DFT-PBEsol predicts that BaPd$_{2}$Ge (P6$_{3}$/mmc) has a resistivity at 300 K of a square wire 8 nm wide of 19.5 μΩ cm.
DFT-PBEsol gives SrAg$_{2}$As$_{2}$ (I4/mmm) a resistivity at 300 K of a square wire 8 nm wide of 92.4 μΩ cm.
DFT-PBEsol gives NaCl-type ThP a resistivity at 300 K of a square wire 8 nm wide of 20.8 μΩ cm.
DFT-PBEsol predicts that ZrNiSiH (P3m1) has a resistivity at 300 K of a square wire 8 nm wide of 35.4 μΩ cm.
DFT-PBEsol predicts that TiVGaC (P-6m2) has a resistivity at 300 K of a square wire 8 nm wide of 49.3 μΩ cm.
DFT-PBEsol predicts that Zr$_{2}$Tc (I4/mmm) has a resistivity at 300 K of a square wire 8 nm wide of 43.7 μΩ cm.
DFT-PBEsol gives Ni$_{3}$CdSnS$_{2}$ (R$\bar{3}$m) a resistivity at 300 K of a square wire 8 nm wide of 61.2 μΩ cm.
DFT-PBEsol gives YMgCd2 (Fm-3m) a resistivity at 300 K of a square wire 8 nm wide of 23.7 μΩ cm.